Calculated properties

At the r2SCAN level, Cr2MnCo (space group Pmmm) shows an average net Bader charge per Cr atom of 0.24 e, an average net Bader charge per Mn atom of 0.18 e and an average net Bader charge per Co atom of -0.66 e.
According to r2SCAN, Y2Ni4Ga3Ge (space group P-4m2) has an average net Bader charge per Y atom of 1.75 e, an average net Bader charge per Ni atom of -0.66 e, an average net Bader charge per Ga atom of -0.17 e and an average net Bader charge per Ge atom of -0.37 e.
At the r²SCAN+U+rVV10 level, TlMnICl2 (space group P2_1/m) shows an average net Bader charge per Tl atom of 0.69 e, an average net Bader charge per Mn atom of 1.37 e, an average net Bader charge per I atom of -0.59 e and an average net Bader charge per Cl atom of -0.73 e.
At the r²SCAN+U level, LuNiF6 (space group C2/m) shows an average net Bader charge per Lu atom of 2.41 e, an average net Bader charge per Ni atom of 1.81 e and an average net Bader charge per F atom of -0.70 e.
At the r²SCAN+rVV10 level, Sr3AsN (space group Pnma) shows an average net Bader charge per Sr atom of 1.37 e, an average net Bader charge per As atom of -2.07 e and an average net Bader charge per N atom of -2.04 e.
At the r2SCAN level, Y5Rh4Si10 (space group P4/mbm) shows an average net Bader charge per Y atom of 1.69 e, an average net Bader charge per Rh atom of -1.46 e and an average net Bader charge per Si atom of -0.26 e.
At the r²SCAN+U+rVV10 level, LiIn2VCl5 (space group Cmc2_1) shows an average net Bader charge per Li atom of 0.90 e, an average net Bader charge per In atom of 0.80 e, an average net Bader charge per V atom of 1.44 e and an average net Bader charge per Cl atom of -0.79 e.
According to r2SCAN, KFeCrS3 (space group P2_1/m) has an average net Bader charge per K atom of 0.83 e, an average net Bader charge per Fe atom of 0.89 e, an average net Bader charge per Cr atom of 1.39 e and an average net Bader charge per S atom of -1.04 e.